* the aqueous cleavage of the Si-N bond of Si(OH)3-NH2 (a cluster model of silicon nitride) by F⁻, 3 further explicit waters, etchant at 1 mol/L, associative path: PBE0-D3(BJ)/SMD//B3LYP-D4 (remark: this method missed its lab check; ωB97M-V's Si-N barriers are far below those from measured etch rates) ΔG‡ at 25 °C (maximum rise in G from the reactants or any prior minimum) 41.6 kJ/mol, lg(k/s⁻¹) per bond from Eyring theory at 25 °C and c(etchant) = 1 mol/L 5.5
* gaseous MoOCl2, 10 Pa in 100 Pa of N2: unimolecular rate theory on ωB97M-V//PBE0-D3(BJ) (remark: this method missed its lab check on main-group rates) log10 of an upper bound on the summed rates of all one-step unimolecular decomposition channels in s⁻¹ at 100 °C -45.8, log10 of an upper bound on the summed rates of all one-step unimolecular decomposition channels in s⁻¹ at 200 °C -33.4, log10 of an upper bound on the summed rates of all one-step unimolecular decomposition channels in s⁻¹ at 300 °C -25.4, log10 of an upper bound on the summed rates of all one-step unimolecular decomposition channels in s⁻¹ at 400 °C -19.9
* ferroelectric orthorhombic HfO₂, Agᵢ diffusion, path: the lowest for long-range travel along one line, charge +1: PBEsol (remark: a rival form or path lies close; not checked against measurements) lowest principal component of the activation elastic dipole tensor, transition state minus the orientation average of the ground state (positive if the crystal expands) -6.1 eV, second-largest eigenvalue of the migration dipole tensor P_sad − ⟨Pgs⟩, ground state averaged over its orientations, positive sign for dilation 1.2 eV, max. principal value of the migration dipole tensor, transition state minus orientational average of the ground state (> 0 for expansion) 13.9 eV
* cyclic surface species [CH(SiCl₂)CHCHCHCH] on the Si termination of Mo₃Si(110): rev-vdW-DF2 net adsorbate charge (Bader partitioning of the electron density) -1.61 e, adsorption-induced work function shift Δφ for a surface area of 1.35 nm² per adsorbate 0.21 eV, highest harmonic wavenumber of the adsorbate 3016 cm-1
* Cu (Fm-3m), Co on Cu's site at the coherent twin boundary on (111): r2SCAN (remark: an electronic state is unsure) m_Co at the fault-plane nearest site 1.80 μB, local magnetic moment on Co in the bulk-like region away from the fault 1.83 μB
* S-doped InP (F-43m, 6.25% of P sites substituted, 1.2×10²¹ cm⁻³), periodic doping, neutral charge state, lattice vectors held at pristine r2SCAN+rVV10 values, SOC off: LAK on r²SCAN geometries (remark: not checked against measurements; the band is ill-defined at some k-points; the sampled k-points may miss some valleys) Fermi level position above the CBM 0.900 eV
* gaseous CaH2, name: calcium dihydride: binary-encounter-Bethe (BEB) theory on Hartree-Fock orbitals with an ωB97M-V threshold (remark: not checked against measurements) Maxwellian EII rate coefficient at kT_e = 2 eV 8.8e-16 m³/s, Maxwellian EII rate coefficient at kT_e = 3 eV 4.8e-15 m³/s, Maxwellian EII rate coefficient at kT_e = 5 eV 2.1e-14 m³/s, Maxwellian EII rate coefficient at kT_e = 10 eV 7e-14 m³/s
* Al (Fm3̄m, no. 225), Al-site Zn impurity at the edge dislocation (b = 1/2⟨110⟩), dislocation with b = 1/2⟨110⟩ lying along ⟨112⟩ in the (111) slip plane, defect–image distance 9.8 Å along the line: r²SCAN on PBEsol geometries (remark: this method missed its lab check) defect–dislocation interaction energy, with attraction counted as positive 0.10 eV
* in-plane Te divacancy in free-standing monolayer GaTe: HSE06 (remark: depends on the cell's size; not checked against measurements) association energy (neutral defects, > 0 is attractive) 0.52 eV
* a-Al₂O₃ with a surface OH coverage of 7.2 per nm², reaction O-H* + SiH2Cl2 → O-SiH2Cl* + HCl, 1.11 nm² surface unit cell: HSE06-D3(BJ)//r²SCAN+rVV10 (remark: not checked against measurements; one patch of a glass that a learned potential made; other bonds change too; the slab has a lower form) reaction energy from the separated reactants to the adsorbed products -1.31 eV, overall reaction energy, separated reactants to separated products -0.82 eV, energy required to desorb the gaseous product 0.48 eV
* non-crystalline InGaZnO₄ formed by cooling at 3 kelvin per picosecond, O atom (bonded to 3 In and 1 Zn at 1.99 to 2.36 Å), melt-quench model no. 3, without defects: LAK on r²SCAN geometries (remark: such values missed their lab check; a learned potential made the glass) ¹⁷O QCC (C_Q) 3.01 MHz
* the gas-phase dissociative ionization e⁻ + ZrCl3(StBu) → ZrCl2(StBu)⁺ + Cl + 2 e⁻: B2GP-PLYP-D3(BJ)//ωB97X-D3(BJ) (remark: not checked against measurements) thermochemical threshold at 0 K 11.56 eV
* gas-phase protolysis Ni(tmeda)Cl2 + HCOOH → Ni(tmeda)(HCOO)Cl + HCl, tmeda: tetramethylethylenediamine: PBE0-D3(BJ)//ωB97X-D3(BJ) (remark: the same calculation in ωB97M-V missed its lab check on activation energies; the saddle lies below the separated products) transition-state enthalpy relative to the separated reactants at 298 K for the triplet pathway 8.3 kJ/mol
* removal of CF₃ from gaseous (CF₃)₂CO to leave CF₃CO, parent molecule: hexafluoroacetone: PBE0-D3(BJ)//ωB97X-D3(BJ) (remark: not checked against measurements) bond strength (BDE, 0 K) 3.34 eV
* c-In₂O₃, Cr substituting for In, 6-fold O-coordinated In site, mean distance 2.19 Å, total magnetic moment 2 μB for q = +1 and 3 μB for q = 0, metastable configuration for q = 0: r²SCAN + one-dimensional multiphonon theory with HSE06 coupling (remark: other routes probably dominate; such values missed their lab check badly, and real capture can be far faster) electron trapping cross-section at 300 K, direct multiphonon mechanism, trap charge +1 before capture 5.3e-18 cm²
* the reaction CH3OH* → CH3* + OH* on Si-terminated tetragonal MoSi2(112): optB88-vdW//rev-vdW-DF2 (remark: not checked against measurements) ΔrE for separately adsorbed species -2.25 eV
* zinc-blende Si₀.₅Ge₀.₅, interstitial Si, an ordered alloy, charge +1, spin 1/2, about C1 symmetry, nucleus: Si with 4 Si at 2.34 to 2.41 Å and 1 Ge at 2.74 Å, part of the defect, 2.41 Å from the atom with the most spin: PBEsol on HSE06 geometries (remark: this charge is never the stable one; sensitive to the k-mesh) atomic spin population (Voronoi partitioning) 0.012 electrons
* the gas-phase dissociative ionization e⁻ + IrOBr2 → IrBr2 + O⁺ + 2 e⁻: r²SCAN-D4//ωB97X-D3(BJ) (remark: not checked against measurements) thermochemical threshold at 0 K 18.38 eV
* Ru1 Si1 (Pm3̄m, no. 221), H interstitial: RPBE + defect scattering theory (remark: not checked against measurements; may not be converged with the cell's size) dρ_0/dc (c → 0) 1.31 μΩ cm per at.%
* isolated slab with 6 metal-atom layers built from bulk P42/nmc ZrO₂ in the (001) orientation, indexed with a = 3.6 Å, b = 3.6 Å, c = 5.2 Å, coverage of 2 NH₃ per 26 Å² on each surface: r²SCAN+rVV10 (remark: the same calculation in HSE06 missed its lab check; it may have no barrier to the lower form; sensitive to the arrangement of H; only metastable; the k-mesh can miss a band edge) ionisation energy I from bulk Ev (mean of top and bottom faces) 4.50 eV
* Si(100)-(2×1), with one F on each dimer atom, etch step (*Si)2(*SiF)Si• + F2(g) → (*Si)2(*SiF)SiF + F(g) (the dangling bond taking F from F2), 1.18 nm² cell: r²SCAN+rVV10 (remark: not checked against measurements; other bonds change too) overall reaction energy, separated reactants to separated products -4.04 eV
* loss of one H atom from adsorbed HfHNCl to the Hf/N-terminated HfN(100) surface, leaving HfNCl* and H*: harmonic transition-state theory on RPBE//rev-vdW-DF2 (remark: the program warned about an electronic state) log10 of the forward rate coefficient in s⁻¹ at 200 °C 2.0, log10 of the forward rate coefficient in s⁻¹ at 300 °C 4.1, log10 of the forward rate coefficient in s⁻¹ at 400 °C 5.5, log10 kb (s⁻¹ per site, unit coverages) at 300 °C 8.3
* isolated slab with 6 metal-atom layers built from bulk P42/nmc HfO₂ in the (101) orientation, indexed using lattice constants 3.6 × 3.6 × 5.2 Å, uncoated, 1 V_O and 2 Hf-site Lu per lateral cell of 45 Å², dopants confined to the second cation plane from the top: one-shot HSE06 on r²SCAN+rVV10 orbitals and geometries (remark: the same calculation in r2SCAN+rVV10 missed its lab check; the doped film is only metastable; includes the doped film's leaving its phase with the dopants in the middle) segregation energy from the film's middle (negative if favorable) -0.062 eV per Lu
* reaction CHF₂CHF₂⁺(g) → CHF₂CF₂⁺(g) + H(g), parent molecule: 1,1,2,2-tetrafluoroethane: ωB97M-V//ωB97X-D3(BJ) (remark: not checked against measurements) E_diss at 0 K 1.75 eV